Computed values

## Ir(hfac)(CO)$_{2}$/O$_{2}$/H$_{2}$ thermal ALD process for Ir on Ir(111), doses: 10 Pa for 2 s then 100 Pa for 10 s then 100 Pa for 10 s, with 5 s purges, hfac: hexafluoroacetylacetonate
a mean-field microkinetic model on rev-vdW-DF2 (worse than guessing on published processes) results
remark: this model missed its lab check; the model has no sink for the precursor's carbon, so any that stays limits growth; etching; that may be false, as this functional puts deposition too far uphill; the outcome rests on a by-product's vapour pressure, which is very unsure; etching may be this functional's error
net Ir growth per cycle (400 °C): -4.0 atoms/nm²

## H interstitial close to the Ge(001)/HfO$_{2}$ interface, 2.3 Å into the Ge from interface 2, lower (001) face of Ge against HfO$_{2}$, bonded to 2 Ge at charge +1 and to 1 Ge at charge -1
HSE06 results
remark: one site in one model; one charge is only metastable; its depth differs with its charge; this method missed its lab check; includes rebonding
mass-weighted displacement ΔQ between the charge states (+1/-1): 20.7 amu^½ Å

## gaseous Cu(nacnac)(N2), name: (N,N'-dimethyl-2,4-pentanediiminato)(dinitrogen)copper
binary-encounter-Bethe (BEB) theory on Hartree-Fock orbitals with an ωB97M-V threshold results
remark: not checked against measurements
peak total electron-impact ionization cross section: 26.1 Å²
electron energy at the peak of the ionization cross section: 86 eV

## amorphous indium gallium zinc oxide with an atomic ratio of In:Ga:Zn = 2:1:3, O atom (bonded to 1 Ga and 2 Zn; 2.59 Å from the defect) at interstitial H (charge -1; as a hydroxyl; nearest metals In at 2.5 Å, In at 2.5 Å, Zn at 2.9 Å, In at 2.9 Å and Zn at 3.0 Å)
r2SCAN results
remark: such values missed their lab check; a learned potential made the glass; metals trap two of the electrons, and in HSE06 such forms are almost never as stable as charge +1; includes a lasting rearrangement of the glass
quadrupole coupling C_Q of ¹⁷O: 4.16 MHz
field-gradient asymmetry η: 0.44

## adsorbate-free Rh(111), band of the in-plane vibration of H bonded to three Rh (the higher in wavenumber of 2 such; one mode per cell) at the reacting site before the step F* + H* → HF (earlier: HF dissociates at a bond to H), computational cell 1.0 nm² in area
rev-vdW-DF2 results
remark: not checked against measurements
infrared intensity (per cell, field normal to the surface): 0.0 km/mol

## cubic BAs in F-43m, Be on B's site next to a vacancy of B, in its lowest form at each charge
HSE06 results
remark: the spin is unsure; the pair may not be bound; not checked against measurements
transition level above valence band (-1/-2): 1.06 eV
pressure coefficient of the transition level's height above the valence band (-1/-2): -3 meV/GPa
pressure coefficient of the transition level's depth below the conduction band (-1/-2): -4 meV/GPa

## inward-diffusion transition state of N at the stepped Mo(321) surface, most weakly bound N adatom at a coverage of 5.4 atoms/nm² (3 per cell), the rest remaining adsorbed, between its most stable surface site and its most stable subsurface site within 2.15 Å of the surface
rev-vdW-DF2 results
remark: a whole plane shifted sideways, so it may depend on the slab's size; the highest saddle may be that of a move along the surface; the saddle leads to a state with another adatom moved
largest displacement of a host atom (in the cell, from all its N atoms together): 1.46 Å
strain energy of the host lattice (in the cell, from all its N atoms together): 3.56 eV

## Hf$_{0.5}$Zr$_{0.5}$O$_{2}$:(Y,Ta) in the polar Pca2₁ phase, on 6.25% and 6.25% of cation sites respectively, 0% biaxially strained (001) film, disorder represented by a single Hf$_{14}$Zr$_{14}$Y$_{2}$Ta$_{2}$O$_{64}$ SQS, concerted polarization flip via Pbcm as the oxygens pass between cations from one side of their plane to the other
PBEsol results
remark: not checked against measurements
switching barrier: 150.1 meV per formula unit
energy of the reversed state relative to the start, with the dopants left in place: 0.0 meV per formula unit
spontaneous polarization (half the charge switched along c): 67.3 μC/cm²

## Cl/Ge(001)-(2×1), Cl-covered everywhere but the reaction site, reaction I* + H* → HI(g) (recombinative desorption) at the two atoms of one dimer (Ge-I and Ge-H), slab model with a 2.56 nm² lateral cell
RPBE//r2SCAN+rVV10 results
remark: not checked against measurements
reaction energy (to the separated products): 1.36 eV

## zinc-blende GaAs in F-43m, Si on As's site next to a vacancy of As, in its lowest form at each charge
HSE06 results
remark: the pair may not be bound; a charge isn't stable at this strain
transition level above the valence band top at +2% biaxial strain in the (001) plane in the most favourable orientation (0/-2): 0.962 eV

## amorphous indium gallium zinc oxide with an atomic ratio of In:Ga:Zn = 2:3:1, Zn atom (bonded to 4 O; 3.20 Å from the defect) at interstitial H (charge +1; as a hydroxyl; nearest metals Ga at 2.5 Å, In at 2.6 Å, In at 2.6 Å, In at 2.8 Å and Zn at 3.2 Å)
r2SCAN results
remark: not checked against measurements; a learned potential made the glass; includes a lasting rearrangement of the glass; without the cell's charged background, about 0.2 eV higher per unit of positive charge; with the core hole its sign may differ
initial-state Zn 1s binding-energy shift (relative to its element's mean in the defect-free film): 0.18 eV
initial-state Zn 1s binding-energy shift (relative to the same atom without the defect): 0.05 eV

## reaction Ni(tmeda)Cl2* → NiCl2* + tmeda* on Ni/Si-terminated NiSi(111) precovered with 2.6 N(CH3)2 per nm², 1.54 nm² cell, tmeda: tetramethylethylenediamine
harmonic transition-state theory on optB88-vdW//rev-vdW-DF2 results
remark: the same calculation in rev-vdW-DF2 missed its lab check on clean surfaces' barriers; an adsorbed state may be short-lived; the path may rise further; only an estimate, as no saddle converged; may be too fast, as any rise to the separated fragments isn't counted
log10 of the forward rate constant in s⁻¹ (200 °C): 11.1
log10 of the forward rate constant in s⁻¹ (300 °C): 11.3
log10 of the forward rate constant in s⁻¹ (400 °C): 11.4

## m-ZrO$_{2}$, Co dopant on a Zr site, charge 0, spin 5/2, about C1 symmetry, nucleus: Zr with 7 O at 2.05 to 2.26 Å, 3.8 Å from the atom with the most spin
r2SCAN on HSE06 geometries results
remark: hardly checked against measurements for such a metal; the isotropic part is numerically unsure by about 3 MHz; the isotropic part lacks core polarization; in a test radical the isotropic part was over 25% off the all-electron value
isotropic ⁹¹Zr hyperfine coupling a: -3.89 MHz

## the transition state of the gas-phase protolysis Al(CH3)3 + HBr → Al(CH3)2Br + CH4, singlet path
ωB97X-D3(BJ) results
Al-C distance (breaking bond): 2.03 Å
Al-C Mayer bond order (breaking bond): 0.85
H-Br distance (breaking bond): 1.53 Å
H-Br Mayer bond order (breaking bond): 0.69
Al-Br distance (forming bond): 2.69 Å
Al-Br Mayer bond order (forming bond): 0.36

## Cl adsorbed on Si/Ti-terminated Ti$_{5}$Si$_{3}$(0001), Cl coverage 2.1 atoms/nm², lowest-energy site
r2SCAN+rVV10 on rescaled rev-vdW-DF2 geometries results
remark: the same calculation in rev-vdW-DF2 missed its lab check on pure metals; the slab may have a lower magnetic state
adsorption energy (Cl taken from gaseous HCl minus ½ H2, negative if exothermic): -2.93 eV

## Ti$_{2}$CN in I4$_{1}$/amd, V_N–B complex, B with 6 Ti neighbours, one C atom relocated onto the N sublattice, energy includes vacancy creation, μ(B) from α-rhombohedral B, μ(N) from pure N
r2SCAN results
remark: not checked against measurements
solution energy (without zero-point energy): 2.92 eV

## reaction HfCpCl* → HfCl* + (Cp)* on Si-terminated HfSi(210) (axes b < c < a)
RPBE//rev-vdW-DF2 results
remark: this method puts whole depositions too far uphill
reaction energy (each species adsorbed separately): 1.54 eV

## Si(100)-(2×1):H with one H on each dimer atom, etch step I(g) → I (on its neighbour Si and a further Si), with the surface's Si-Si parted (the first reaction of I• near the Si-Si back bond of (*Si)2(*SiH)SiI), periodic surface cell, 1.18 nm² in area
HSE06-D3(BJ)//r2SCAN+rVV10 results
remark: not checked against measurements; the gas has taken charge in one state, which semilocal DFT tends to put too low; without the halogen atom's spin-orbit coupling
adsorption energy before reaction (negative if bound): -0.53 eV

## cristobalite-like GeSe$_{2}$ in I$\bar{4}$2d, Mo dopant on a Ge site
DD-RSH-CAM results
remark: a charge may not be stable
lowest stable charge: -3 e

## TiAl$_{3}$ in I4/mmm, interstitial He atom, most favorable site, He coordination: 1 Ti + 4 Al, reference state: He(g)
r2SCAN+rVV10 on rescaled r2SCAN geometries results
remark: not checked against measurements
solution energy (without zero-point energy): 3.48 eV
solution energy (with zero-point energy from r2SCAN): 3.59 eV

## hexagonal La2O3 in P-3m1, C on La's site, net spin 1 μB at charge -2 and 2 μB at charge -3, in a metastable form at charge -3
HSE06 results
remark: it has rearranged away from the named sites; one charge is never the lowest (negative U); the same atoms are lower as another defect; such values missed their lab check
relaxation energy (charge -2, from the geometry of charge -3): 1.01 eV
Huang Rhys factor (charge -2, from the geometry of charge -3): 35
effective phonon energy (charge -2, along the -2/-3 configuration coordinate): 23 meV
effective phonon energy (charge -3, along the -2/-3 configuration coordinate): 23 meV

## insertion RuOF$_{4}$(g) + SiF$_{2}$(g) → RuO(SiF$_{3}$)F$_{3}$(g)
PBE0-D3(BJ)//ωB97X-D3(BJ) (ωB97X-V for some structures) results
remark: the same calculation in ωB97M-V missed its lab check on activation energies
activation enthalpy at 298 K (from separated reactants, singlet path): -8.1 kJ/mol

## Ta$_{2}$N in P$\bar{3}$m1, freestanding (01$\bar{1}$1) thin film (t = 1.87 nm), 24 atomic layers thick, Ta surface and N subsurface layers on each side, 0.18 Å apart before relaxation
RPBE on rescaled r2SCAN geometries results
density of states at the Fermi level: 0.609 states/(eV atom)

## near-interface C_Si defect in Al$_{2}$O$_{3}$/4H-SiC(0001), 1.0 Å into 4H-SiC from interface 1, the Si face (0001) against Al$_{2}$O$_{3}$, site bonded to 3 C + 1 O
HISS results
remark: one site in one model; one charge is only metastable; includes a wider rearrangement of the stack; the same calculation in HSE06 missed its lab check
transition level above valence band of 4H-SiC (0/-1): 3.99 eV

## ZrN in Fm$\bar{3}$m, palladium on a zirconium site at a coherent twin boundary on (111) passing through the cation plane
RPBE on r2SCAN geometries results
remark: not checked against measurements; the reference site may not be converged; a lower structure may be missing
segregation energy (on the site nearest the fault plane, negative if bound): 0.085 eV
segregation energy (on the site near the fault that is lowest in r2SCAN, but not in this method, negative if bound): 0.149 eV

## gaseous Cu(MeCp)2, name: bis(methylcyclopentadienyl)copper
binary-encounter-Bethe (BEB) theory on Hartree-Fock orbitals with an ωB97M-V threshold results
remark: not checked against measurements; its ionization threshold is unsure
peak total electron-impact ionization cross section: 28.9 Å²
electron energy at the peak of the ionization cross section: 77 eV

## cubic Y$_{2}$O$_{3}$ in Ia$\bar{3}$, Al dopant on an Y site next to a N dopant on an O site, charge +2, spin 1/2, on the Y site with 6 O at a mean 2.28 Å, about C1 symmetry, nucleus: O with 1 Al at 1.81 Å and 3 Y at 2.30 to 2.45 Å, 2.73 Å from the atom with the most spin
HSE06 results
net p spin on the atom (in its PAW sphere): 0.010 electrons

## cubic Dy$_{2}$O$_{3}$, interstitial Ag atom
DD-RSH-CAM results
remark: a lower state may be missing; the guest may have taken a host atom's site; the carriers may be the host's own; less sure for a partly filled d or f shell; the host's gap may be too wide; this method missed its lab check
transition level above valence band (+1/-1): 5.41 eV
transition level below conduction band (+1/-1): 1.32 eV

## the aqueous cleavage of the Si-O bond of Si(CH3)(OH)2-OSiH3 (a cluster model of a low-k organosilicate) by HF with H3O⁺, 3 further explicit waters, etchant at 1 mol/L, its parts already together, associative path
LC-ωPBE-D3(BJ)/SMD//B3LYP-D4 results
remark: this method missed its lab check
Gibbs energy of the reactant complex relative to the separated reactants (25 °C): 25.0 kJ/mol

## Si-C bond oxidation of Si(OH)$_{2}$F-CH$_{2}$SiH$_{3}$ (cluster model for SiC or SiCO) by aqueous peroxyacetic acid, reactants plus 3 explicit H2O, etchant conc. 1 M, multistep oxidative route
PBE0-D3(BJ)/SMD//B3LYP-D4 results
remark: this method missed its lab check; in ωB97M-V/SMD it lies below a neighboring minimum, so is no barrier from that side
Gibbs energy of the first transition state relative to the separated reactants (Si-O forms and H transfer, 25 °C): 59.9 kJ/mol

## reaction Zr(N(CH3)2)2(Cp)* → Zr(N(CH3)2)2* + (Cp)* on Al-terminated D023-ZrAl3(110)
r2SCAN+rVV10//rev-vdW-DF2 results
remark: this method puts whole depositions too far uphill
reaction energy (each species adsorbed separately): 0.96 eV

## splitting of chemisorbed CH$_{2}$N into adsorbed HCN and a hydrogen adatom on Al-terminated Ni$_{2}$Al$_{3}$(10$\bar{1}$1)
harmonic transition-state theory on RPBE//rev-vdW-DF2 results
log10 of the forward rate constant in s⁻¹ (200 °C): 0.6
log10 of the forward rate constant in s⁻¹ (300 °C): 2.8
log10 of the forward rate constant in s⁻¹ (400 °C): 4.4
log10 of the backward rate constant in s⁻¹ (300 °C, per site at unit coverages): 3.7